First-principles data

Task: estimate the HSE06 on r²SCAN geometries result for an O atom (bonded to 3 In; 2.72 Å from the defect) at an O vacancy holding two H (charge 0; as two H on metals; the missing O was bonded to 4 In; nearest metals In at 2.1 Å, In at 2.2 Å, In at 2.3 Å, In at 2.4 Å and Ga at 3.2 Å) in amorphous In-Ga-Zn oxide (In:Ga:Zn = 4:1:1) (remark: such values missed their lab check; a learned potential made the glass).
Answer: ¹⁷O quadrupolar coupling constant C_Q 5.95 MHz

Q: What does r²SCAN give for an O atom (bonded to 2 In and 1 Ga; 2.67 Å from the defect) at interstitial H (charge -1; as H on metal; nearest metals In at 2.0 Å, In at 2.0 Å, Ga at 2.6 Å, Zn at 3.2 Å and In at 3.3 Å) in amorphous multicomponent oxide with In, Ga and Zn cations in a mole ratio of 2:3:1 (remark: such values missed their lab check; a learned potential made the glass; usually not the lowest form at this charge)?
A: The ¹⁷O quadrupolar coupling constant C_Q is 3.35 MHz and the ηQ is 0.55.

Q: What does LAK on r²SCAN geometries give for an O atom (bonded to 1 In and 3 Zn; 2.17 Å from the defect) at an O vacancy holding one H (charge +1; as H on metal; the missing O was bonded to 1 In and 3 Zn; nearest metals In at 1.8 Å, Zn at 2.1 Å, Zn at 2.2 Å, Zn at 2.2 Å and In at 3.3 Å) in amorphous In-Zn oxide (In:Zn = 1:3) (remark: such values missed their lab check; a learned potential made the glass)?
A: The ¹⁷O quadrupolar coupling constant C_Q is -1.85 MHz.

Q: What does r²SCAN give for an O atom (bonded to 1 In and 2 Ga; 3.85 Å from the defect) at interstitial H (charge -1; as a hydroxyl; nearest metals Zn at 2.3 Å, Ga at 2.3 Å, In at 2.5 Å, Ga at 2.8 Å and Ga at 3.0 Å) in amorphous multicomponent oxide with In, Ga and Zn cations in a mole ratio of 1:4:1 (remark: such values missed their lab check; a learned potential made the glass; metals trap two of the electrons, and in HSE06 such forms are almost never as stable as charge +1)?
A: The ¹⁷O quadrupolar coupling constant C_Q is 5.72 MHz and the ηQ is 0.41.

Q: What does HSE06 on r²SCAN geometries give for an O atom (bonded to 1 In and 2 Ga; 3.85 Å from the defect) at an O vacancy holding two H (charge 0; as two H on metals; the missing O was bonded to 4 In; nearest metals In at 2.2 Å, In at 2.2 Å, In at 2.3 Å, In at 2.4 Å and Ga at 3.7 Å) in amorphous In-Ga oxide (In:Ga = 2:1) (remark: such values missed their lab check; a learned potential made the glass)?
A: The ¹⁷O quadrupolar coupling constant C_Q is 4.61 MHz.

Q: What does LAK on r²SCAN geometries give for an O atom (bonded to 1 In, 1 Ga and 2 Zn; 2.60 Å from the defect) at an O vacancy (charge +2; the missing O was bonded to 1 In and 3 Zn; nearest metals Zn at 2.0 Å, Zn at 2.0 Å, In at 2.4 Å, Zn at 2.5 Å and Zn at 2.9 Å) in amorphous multicomponent oxide with In, Ga and Zn cations in a mole ratio of 1:3:6 (remark: such values missed their lab check; a learned potential made the glass)?
A: The ¹⁷O quadrupolar coupling constant C_Q is -2.01 MHz.

Task: estimate the r²SCAN result for an O atom (bonded to 3 Ga; 3.09 Å from the defect) at interstitial H (charge -1; as a hydroxyl; nearest metals Ga at 2.3 Å, Ga at 2.5 Å, Ga at 2.6 Å, Ga at 2.7 Å and Ga at 2.9 Å) in amorphous indium gallium oxide with an atomic In:Ga ratio of 1:5 (remark: such values missed their lab check; a learned potential made the glass; metals trap two of the electrons, and in HSE06 such forms are almost never as stable as charge +1; includes a lasting rearrangement of the glass).
Answer: ¹⁷O quadrupolar coupling constant C_Q 4.65 MHz and ηQ 0.09

Task: estimate the LAK on r²SCAN geometries result for an O atom (bonded to 2 In and 2 Zn; 2.88 Å from the defect) at interstitial H (charge -1; as H on metal; nearest metals In at 1.9 Å, Zn at 2.0 Å, In at 2.2 Å, In at 3.0 Å and In at 3.4 Å) in amorphous In-Zn oxide (In:Zn = 1:1) (remark: such values missed their lab check; a learned potential made the glass; usually not the lowest form at this charge; includes a lasting rearrangement of the glass; the sign means little, as η is near 1).
Answer: ¹⁷O quadrupolar coupling constant C_Q -3.07 MHz

Task: estimate the LAK on r²SCAN geometries result for an O atom (bonded to 3 In and 1 Zn; 2.99 Å from the defect) at interstitial H (charge -1; as H on metal; nearest metals Zn at 1.7 Å, Zn at 1.8 Å, Zn at 2.8 Å, Zn at 3.0 Å and In at 3.0 Å) in amorphous multicomponent oxide with In, Ga and Zn cations in a mole ratio of 1:1:2 (remark: such values missed their lab check; a learned potential made the glass; usually not the lowest form at this charge).
Answer: ¹⁷O quadrupolar coupling constant C_Q 1.90 MHz

Task: estimate the r²SCAN result for an O atom (neighbours Zn at 1.98 Å (which has 3 O), In at 2.09 Å (5 O), In at 2.18 Å (6 O), In at 2.18 Å (4 O); 2.59 Å from the defect) at an O vacancy holding one H (charge +1; as H on metal; the missing O was bonded to 2 In and 2 Zn; nearest metals Zn at 1.8 Å, In at 2.0 Å, In at 2.5 Å, Zn at 2.7 Å and In at 3.5 Å) in amorphous multicomponent oxide with In, Ga and Zn cations in a mole ratio of 2:1:3 (remark: such values missed their lab check; a learned potential made the glass).
Answer: ¹⁷O quadrupolar coupling constant C_Q -1.56 MHz and ηQ 0.50

Task: estimate the LAK on r²SCAN geometries result for an O atom (bonded to 2 In and 2 Zn; 3.30 Å from the defect) at an O vacancy (charge +2; the missing O was bonded to 1 In and 3 Zn; nearest metals Zn at 2.0 Å, Zn at 2.1 Å, Zn at 2.5 Å, In at 2.8 Å and In at 2.9 Å) in amorphous indium zinc oxide with an atomic In:Zn ratio of 1:2 (remark: such values missed their lab check; a learned potential made the glass; includes a lasting rearrangement of the glass).
Answer: ¹⁷O quadrupolar coupling constant C_Q -3.81 MHz

Task: estimate the r²SCAN result for an O atom (bonded to 3 Ga at 1.86 to 1.97 Å) in amorphous gallium zinc oxide with an atomic Ga:Zn ratio of 5:1 (pristine structure from quench run 3) (remark: such values missed their lab check; a learned potential made the glass).
Answer: ¹⁷O quadrupolar coupling constant C_Q 5.22 MHz and ηQ 0.58

Q: What does r²SCAN give for an O atom (bonded to 2 In, 1 Ga and 1 Zn at 1.92 to 2.22 Å) in amorphous multicomponent oxide with In, Ga and Zn cations in a mole ratio of 2:1:2 (pristine structure from quench run 7) (remark: such values missed their lab check; a learned potential made the glass)?
A: The ¹⁷O quadrupolar coupling constant C_Q is -2.44 MHz and the ηQ is 0.56.

Q: What does HSE06 on r²SCAN geometries give for an O atom (bonded to 3 In and 1 Zn; 3.55 Å from the defect) at an O vacancy (charge 0; the missing O was bonded to 3 In; nearest metals In at 1.6 Å, In at 1.7 Å, In at 2.0 Å and In at 3.8 Å) in amorphous indium zinc oxide with an atomic In:Zn ratio of 5:1 (remark: such values missed their lab check; a learned potential made the glass; the sign means little, as η is near 1)?
A: The ¹⁷O quadrupolar coupling constant C_Q is -3.38 MHz.

Task: estimate the r²SCAN result for an O atom (bonded to 2 In and 1 Ga at 1.86 to 2.12 Å) in amorphous indium gallium oxide with an atomic In:Ga ratio of 1:1 (pristine structure from quench run 8) (remark: such values missed their lab check; a learned potential made the glass).
Answer: ¹⁷O quadrupolar coupling constant C_Q 3.62 MHz and ηQ 0.68

Q: What does r²SCAN give for an O atom (neighbours Ga at 1.84 Å (which has 4 O), Zn at 1.96 Å (4 O), Zn at 2.02 Å (4 O), Ga at 2.12 Å (4 O); 2.95 Å from the defect) at an O vacancy holding one H (charge +1; as H on metal; the missing O was bonded to 2 Ga and 1 Zn; nearest metals Zn at 1.9 Å, Ga at 2.0 Å, Ga at 2.4 Å, Zn at 3.2 Å and Ga at 3.3 Å) in amorphous gallium zinc oxide with an atomic Ga:Zn ratio of 1:2 (remark: such values missed their lab check; a learned potential made the glass)?
A: The ¹⁷O quadrupolar coupling constant C_Q is -1.75 MHz and the ηQ is 0.71.

Q: What does LAK on r²SCAN geometries give for an O atom (bonded to 3 Ga; 3.98 Å from the defect) at interstitial H (charge -1; as H on metal; nearest metals Zn at 1.6 Å, Zn at 1.7 Å, Ga at 3.2 Å, Ga at 3.2 Å and Ga at 3.5 Å) in amorphous gallium zinc oxide with an atomic Ga:Zn ratio of 1:1 (remark: such values missed their lab check; a learned potential made the glass; usually not the lowest form at this charge; includes a lasting rearrangement of the glass)?
A: The ¹⁷O quadrupolar coupling constant C_Q is 4.95 MHz.

Task: estimate the LAK on r²SCAN geometries result for an O atom (bonded to 1 Ga and 2 Zn; 2.95 Å from the defect) at an O vacancy (charge 0; the missing O was bonded to 2 Ga and 1 Zn; nearest metals Ga at 1.2 Å, Ga at 1.5 Å, Zn at 2.7 Å, Ga at 3.5 Å and Zn at 3.6 Å) in amorphous gallium zinc oxide with an atomic Ga:Zn ratio of 2:1 (remark: such values missed their lab check; a learned potential made the glass; includes a lasting rearrangement of the glass).
Answer: ¹⁷O quadrupolar coupling constant C_Q 4.37 MHz

Task: estimate the r²SCAN result for an O atom (bonded to 1 Ga and 2 Zn; 2.37 Å from the defect) at interstitial H (charge +1; as a hydroxyl; nearest metals Zn at 2.3 Å, Ga at 2.4 Å, Zn at 2.5 Å, Ga at 2.6 Å and Zn at 3.1 Å) in amorphous multicomponent oxide with In, Ga and Zn cations in a mole ratio of 1:1:4 (remark: such values missed their lab check; a learned potential made the glass; includes a lasting rearrangement of the glass; the sign means little, as η is near 1).
Answer: ¹⁷O quadrupolar coupling constant C_Q -4.14 MHz and ηQ 0.96

Q: What does r²SCAN give for an O atom (bonded to 3 In and 1 Ga; 3.90 Å from the defect) at interstitial H (charge -1; as a hydroxyl; nearest metals Ga at 2.4 Å, In at 2.5 Å, Ga at 2.7 Å, Zn at 2.7 Å and In at 2.7 Å) in amorphous multicomponent oxide with In, Ga and Zn cations in a mole ratio of 2:1:1 (remark: such values missed their lab check; a learned potential made the glass; metals trap two of the electrons, and in HSE06 such forms are almost never as stable as charge +1; includes a lasting rearrangement of the glass)?
A: The ¹⁷O quadrupolar coupling constant C_Q is 1.46 MHz and the ηQ is 0.46.

Q: What does HSE06 on r²SCAN geometries give for an O atom (bonded to 3 In; 3.65 Å from the defect) at interstitial H (charge -1; as a hydroxyl; nearest metals In at 2.3 Å, In at 2.7 Å, In at 2.7 Å, In at 2.8 Å and In at 3.1 Å) in amorphous form of In₂O₃ (remark: such values missed their lab check; a learned potential made the glass; it may ionize in a larger cell; metals trap two of the electrons, and in HSE06 such forms are almost never as stable as charge +1; includes a lasting rearrangement of the glass)?
A: The ¹⁷O quadrupolar coupling constant C_Q is 4.85 MHz.

Q: What does HSE06 on r²SCAN geometries give for an O atom (bonded to 3 In; 3.72 Å from the defect) at interstitial H (charge -1; as H on metal; nearest metals Zn at 1.6 Å, Zn at 2.4 Å, In at 2.7 Å, In at 3.3 Å and In at 3.4 Å) in amorphous In-Zn oxide (In:Zn = 2:1) (remark: such values missed their lab check; a learned potential made the glass; usually not the lowest form at this charge)?
A: The ¹⁷O quadrupolar coupling constant C_Q is 4.27 MHz.

Q: What does r²SCAN give for an O atom (bonded to 1 In and 2 Ga; 2.33 Å from the defect) at an O vacancy (charge +2; the missing O was bonded to 1 In and 2 Ga; nearest metals Ga at 2.0 Å, Ga at 2.1 Å, In at 2.2 Å, Ga at 3.3 Å and Ga at 3.5 Å) in amorphous indium gallium oxide with an atomic In:Ga ratio of 1:2 (remark: such values missed their lab check; a learned potential made the glass)?
A: The ¹⁷O quadrupolar coupling constant C_Q is 6.09 MHz and the ηQ is 0.37.

Q: What does HSE06 on r²SCAN geometries give for an O atom (bonded to 3 In; 3.81 Å from the defect) at an O vacancy holding one H (charge +1; as H on metal; the missing O was bonded to 4 In; nearest metals In at 2.0 Å, In at 2.2 Å, In at 2.4 Å, In at 2.6 Å and In at 3.3 Å) in amorphous In-Ga oxide (In:Ga = 3:1) (remark: such values missed their lab check; a learned potential made the glass)?
A: The ¹⁷O quadrupolar coupling constant C_Q is 4.90 MHz.